Ag; GFN1-xTB (tight binding); bulk elastic modulus 113 GPa [measured: bulk modulus 100 GPa (approximate value)]
monoclinic LiBSe$_{2}$ in Cm, under an applied pressure of 15 GPa; PBEsol; d$_{max}$ from Li to its first coordination shell 2.400 Å; (V − V$_{0}$)/V$_{0}$ -24.82 %
rocksalt KF; r2SCAN; theoretical VBM–CBM gap 6.93 eV [measured: band gap 10.7 eV (rocksalt)]
cubic NbO in Pm$\bar{3}$m, +2% (001) biaxial strain, out-of-plane dimension fixed; MACE-MPA-0 (machine-learned potential) (remark: without LO-TO splitting); top zone-centre optical mode 435 1/cm